First-principles data

r²SCAN+U gives Ac2 Ni2 O5 (#47) a maximum atomic magnetic moment μ$_{max}$ of 1.53 Bohr magnetons, a μ$_{0M}$ of 0.19 T, an abs((N_↑ − N_↓)/(N_↑ + N_↓)) at E$_{F}$ of 100 % and a ferromagnetic stabilization energy relative to the lowest competing magnetic order of 8 meV per magnetic atom.